Computed values

According to HSE12s, SmLa2O4Cl (P4/mmm) has a magnetic moment of 0.6 μB per atom.
At the HSE12s level, cobalt(II) pyrovanadate (No. 15) shows a magnetic moment of 0.5 μB per atom.